Simulation summary

We ran r2SCAN on β-V₄As₃ and found that its imaginary part of the interband dielectric function at 3 eV is 13 and its imaginary part of the interband dielectric function at 5 eV is 11.
When La4Pd10In21 [C2/m] is calculated with r2SCAN, the imaginary part of the interband dielectric function at 0.5 eV is 82, the imaginary part of the interband dielectric function at 0.75 eV is 52, the imaginary part of the interband dielectric function at 1 eV is 39, the imaginary part of the interband dielectric function at 1.25 eV is 34, the imaginary part of the interband dielectric function at 1.5 eV is 31 and the imaginary part of the interband dielectric function at 2 eV is 23.
We ran r2SCAN on Ir₄Sr₂GeSb₃ [P-4m2, No. 115] and found that its imaginary part of the interband dielectric function at 0.5 eV is 47, its imaginary part of the interband dielectric function at 0.75 eV is 53, its imaginary part of the interband dielectric function at 1 eV is 36, its imaginary part of the interband dielectric function at 1.25 eV is 32, its imaginary part of the interband dielectric function at 1.5 eV is 19 and its imaginary part of the interband dielectric function at 2 eV is 11.
When PtIrCa₆ [P-31c, No. 163] is calculated with r2SCAN, the imaginary part of the interband dielectric function at 3 eV is 4.4 and the imaginary part of the interband dielectric function at 5 eV is 3.0.
We ran r2SCAN on SrLaAuZn [F-43m] and found that its imaginary part of the interband dielectric function at 0.5 eV is 48, its imaginary part of the interband dielectric function at 0.75 eV is 40, its imaginary part of the interband dielectric function at 1 eV is 25, its imaginary part of the interband dielectric function at 1.25 eV is 16, its imaginary part of the interband dielectric function at 1.5 eV is 14 and its imaginary part of the interband dielectric function at 2 eV is 16.
When BiGa₄Sb₂Te [I-42m, No. 121] is calculated with r2SCAN+rVV10, the imaginary part of the interband dielectric function at 0.5 eV is 28, the imaginary part of the interband dielectric function at 0.75 eV is 5.7, the imaginary part of the interband dielectric function at 1 eV is 1.9, the imaginary part of the interband dielectric function at 1.25 eV is 0.74, the imaginary part of the interband dielectric function at 1.5 eV is 0.82 and the imaginary part of the interband dielectric function at 2 eV is 5.9.
We ran r2SCAN on Hf4RuZn3 [P4/mmm] and found that its imaginary part of the interband dielectric function at 3 eV is 15 and its imaginary part of the interband dielectric function at 5 eV is 10.
We ran r2SCAN on Pt₃Y₂GeSi₄ [P-4m2, No. 115] and found that its imaginary part of the interband dielectric function at 0.5 eV is 63, its imaginary part of the interband dielectric function at 0.75 eV is 41, its imaginary part of the interband dielectric function at 1 eV is 26, its imaginary part of the interband dielectric function at 1.25 eV is 22, its imaginary part of the interband dielectric function at 1.5 eV is 20 and its imaginary part of the interband dielectric function at 2 eV is 20.
When RuNiMo [P2₁/m, No. 11] is calculated with r2SCAN, the imaginary part of the interband dielectric function at 0.5 eV is 94, the imaginary part of the interband dielectric function at 0.75 eV is 81, the imaginary part of the interband dielectric function at 1 eV is 69, the imaginary part of the interband dielectric function at 1.25 eV is 56, the imaginary part of the interband dielectric function at 1.5 eV is 50 and the imaginary part of the interband dielectric function at 2 eV is 42.
We ran r2SCAN on RuO₂F₂ [P4₁2₁2, No. 92] and found that its imaginary part of the interband dielectric function at 3 eV is 7.6 and its imaginary part of the interband dielectric function at 5 eV is 3.0.
We ran r2SCAN on Ga₅Zn₂Ag₅ [C2/m, No. 12] and found that its imaginary part of the interband dielectric function at 0.5 eV is 148, its imaginary part of the interband dielectric function at 0.75 eV is 92, its imaginary part of the interband dielectric function at 1 eV is 55, its imaginary part of the interband dielectric function at 1.25 eV is 45, its imaginary part of the interband dielectric function at 1.5 eV is 38 and its imaginary part of the interband dielectric function at 2 eV is 22.
We ran r2SCAN on O₂Zn₂F₅ [Cmmm, No. 65] and found that its imaginary part of the interband dielectric function at 3 eV is 1.5 and its imaginary part of the interband dielectric function at 5 eV is 0.12.
We ran r2SCAN on AuPd₅Fe₄ [P4/mmm, No. 123] and found that its imaginary part of the interband dielectric function at 3 eV is 13 and its imaginary part of the interband dielectric function at 5 eV is 5.7.
When ordered PtGa₀.₇₅Al₀.₂₅ [R3, No. 146] is calculated with r2SCAN, the imaginary part of the interband dielectric function at 0.5 eV is 9.4, the imaginary part of the interband dielectric function at 0.75 eV is 6.2, the imaginary part of the interband dielectric function at 1 eV is 33, the imaginary part of the interband dielectric function at 1.25 eV is 43, the imaginary part of the interband dielectric function at 1.5 eV is 33 and the imaginary part of the interband dielectric function at 2 eV is 18.
We ran r2SCAN+rVV10 on LaAsTe [P4/nmm, No. 129] and found that its imaginary part of the interband dielectric function at 3 eV is 7.0 and its imaginary part of the interband dielectric function at 5 eV is 8.9.
We ran r2SCAN on Sn₂InBa₂ [C2/m, No. 12] and found that its imaginary part of the interband dielectric function at 0.5 eV is 21, its imaginary part of the interband dielectric function at 0.75 eV is 19, its imaginary part of the interband dielectric function at 1 eV is 15, its imaginary part of the interband dielectric function at 1.25 eV is 16, its imaginary part of the interband dielectric function at 1.5 eV is 18 and its imaginary part of the interband dielectric function at 2 eV is 20.
We ran r2SCAN on ZnCu₅BaP₂ [P4/mmm, No. 123] and found that its imaginary part of the interband dielectric function at 3 eV is 9.6 and its imaginary part of the interband dielectric function at 5 eV is 7.4.
We ran r2SCAN on SnZn₂Rh₃ [P-3m1, No. 164] and found that its imaginary part of the interband dielectric function at 3 eV is 12 and its imaginary part of the interband dielectric function at 5 eV is 4.7.
We ran r2SCAN on Sn₂Pt₂Pd₃ [C2/m, No. 12] and found that its imaginary part of the interband dielectric function at 3 eV is 9.4 and its imaginary part of the interband dielectric function at 5 eV is 7.2.
When ordered YIn₀.₇₅Al₀.₂₅ [P4/mmm, No. 123] is calculated with r2SCAN, the imaginary part of the interband dielectric function at 0.5 eV is 16, the imaginary part of the interband dielectric function at 0.75 eV is 21, the imaginary part of the interband dielectric function at 1 eV is 32, the imaginary part of the interband dielectric function at 1.25 eV is 40, the imaginary part of the interband dielectric function at 1.5 eV is 36 and the imaginary part of the interband dielectric function at 2 eV is 26.
We ran r2SCAN on La4Ni3C5 [C2/m] and found that its imaginary part of the interband dielectric function at 0.5 eV is 59, its imaginary part of the interband dielectric function at 0.75 eV is 33, its imaginary part of the interband dielectric function at 1 eV is 25, its imaginary part of the interband dielectric function at 1.25 eV is 19, its imaginary part of the interband dielectric function at 1.5 eV is 17 and its imaginary part of the interband dielectric function at 2 eV is 14.
We ran r2SCAN on InAu₂Sr [P6₃/mmc, No. 194] and found that its imaginary part of the interband dielectric function at 0.5 eV is 59, its imaginary part of the interband dielectric function at 0.75 eV is 38, its imaginary part of the interband dielectric function at 1 eV is 21, its imaginary part of the interband dielectric function at 1.25 eV is 15, its imaginary part of the interband dielectric function at 1.5 eV is 11 and its imaginary part of the interband dielectric function at 2 eV is 6.3.
When Ga₂Rh₅As [Pbam, No. 55] is calculated with r2SCAN, the imaginary part of the interband dielectric function at 0.5 eV is 60, the imaginary part of the interband dielectric function at 0.75 eV is 43, the imaginary part of the interband dielectric function at 1 eV is 36, the imaginary part of the interband dielectric function at 1.25 eV is 35, the imaginary part of the interband dielectric function at 1.5 eV is 30 and the imaginary part of the interband dielectric function at 2 eV is 29.
We ran r2SCAN on Pd2Au5Ga [Pbam] and found that its imaginary part of the interband dielectric function at 0.5 eV is 132, its imaginary part of the interband dielectric function at 0.75 eV is 67, its imaginary part of the interband dielectric function at 1 eV is 41, its imaginary part of the interband dielectric function at 1.25 eV is 26, its imaginary part of the interband dielectric function at 1.5 eV is 17 and its imaginary part of the interband dielectric function at 2 eV is 13.